{"compound": "Pb3Mg2S5", "space_group": "R-3m", "method": "PET-OMAD-S (machine-learned potential)", "G_H [GPa]": 34.51, "Hill-averaged Young's modulus [GPa]": 87.24, "single-crystal elastic constant C11 [GPa]": 97.18, "single-crystal elastic constant C12 [GPa]": 38.11, "single-crystal elastic constant C13 [GPa]": 44.07, "single-crystal elastic constant C33 [GPa]": 110.1}
{"compound": "aluminum monosulfide", "space_group": "P63/mmc", "system": "at 3 GPa", "method": "HSE06+D3", "calculated direct band gap [eV]": 3.097}